Computed values

Compound, Symmetry, System, Functional, Remark, Result
OH-terminated α-cristobalite SiO2(101) with 4.9 single Si-OH groups per nm², -, "band of the Si-O stretch of O bonded to Hf and Si (mixed with the C-C stretch of CH3 bonded to C; one mode per cell) at the reacting site after the step O-H* + Hf(NEt2)4 → O-Hf(NEt2)3* + HNEt2, slab model with a cell area of 1.6 nm²", r2SCAN+rVV10, the product may have lower forms, mean bond length ⟨r⟩ of the stretching bonds 1.592 Å; Cartesian interatomic force constant along the bond 28.9 eV/Å²; participation of the named motion in the band 26 %
MgO, Fm-3m, "Re on Mg's site, net spin 1 μB at charge 0 and 0 μB at charge -1", DD-r2SCAN, -, configuration-coordinate difference ΔQ between the q = 0 and q = -1 equilibrium geometries 1.15 amu^½ Å; largest atomic displacement between the 0 and -1 charge states 0.09 Å
wurtzite AlN, P63mc, "Li on Al's site next to Li on Al's site, charge -1, spin 1/2, about C1 symmetry, nucleus: N with 1 N at 1.40 Å, 2 Al at 1.93 to 1.94 Å and 1 Li at 2.03 Å, 1.4 Å from the atom with the most spin", PBEsol on HSE06 geometries, "the ground state is unsure; the sign means little, as η is near 1", CQ(¹⁴N) -4.00 MHz
amorphous Si3N4 surface terminated with 4.3 NH2 and 4.3 NH per nm², -, "etch step (*N)Si(OH)3 + H2O(g) → *NH + Si(OH)4(g) (H2O breaking the last Si-N back bond; once the site has reacted with 2 H2O), at the Si atom initially coordinated to three O at 1.63, 1.64 and 1.64 Å and one N at 1.71 Å, breaking the 1.71 Å bond, 1.16 nm² supercell", r2SCAN+rVV10, "one patch of a glass that a learned potential made; one site of one small amorphous model; the surface is metastable, as it has a lower form", vacuum-referenced highest occupied eigenvalue of the slab prior to the step -5.04 eV; vacuum-aligned LUMO level of the starting slab -1.06 eV
amorphous InGaZnO_x (In/Ga/Zn molar ratio 4/1/1), -, "Ga atom (bonded to 4 O at 1.83 to 1.89 Å), defect-free, melt-quenched sample 5", HSE06 on r2SCAN geometries, "such values missed their lab check; a learned potential made the glass; the sign means little, as η is near 1", ⁷¹Ga quadrupole coupling constant (C_Q) 8.0 MHz
reaction AlH3(N(CH3)3)* → AlH2(N(CH3)3)* + H* on Al/Ir-terminated IrAl(110) precovered with 2.9 PF3 per nm², -, periodic surface cell of 1.02 square nanometres, optB88-vdW//rev-vdW-DF2, the same calculation in rev-vdW-DF2 missed its lab check on clean surfaces' barriers; a bond is so stretched that an adsorbate may be little more than its pieces; it may split as it lands, activation energy from the adsorbed reactant 0.23 eV
orthorhombic hafnium oxide (HfO2), Pca2_1, "N-N pair (N_O–N_O), charge-state-specific ground-state geometry", HSE06 hybrid DFT, not checked against measurements, "V_rel (q = +1, EF = VBM) 5.6 Å3; relaxation volume ΔV_rel of the +1 charge state, Fermi energy at the conduction band edge 7.0 Å3"
B-Nb2O5, C2/c, interstitial Ag, r2SCAN with HSE06 band edges, a lower state may be missing; a charge may not be stable, 0–0 transition energy for electron capture starting from charge state +2 2.58 eV; Franck–Condon shift for electron capture at charge +2 1.05 eV; avg. phonon energy (e⁻ capture at q = +2) 53 meV; classical barrier for nonradiative electron capture in the +2 charge state 0.55 eV; emission linewidth at 300 K for electron capture by the +2 charge state 0.63 eV